First-principles data

1. tetragonal HfNb2WN2 (P4mm), neutral Nb vacancy (site 1 of 2), simulation box of 24 atoms: r²SCAN density of states within about 0.4 eV of the Fermi level 0.567 states/eV per atom
2. BaPbI, neutral Pb vacancy in a sheet, 24-atom supercell, referenced to the pure elements: r²SCAN (remark: doubtful) defect formation energy 1.30 eV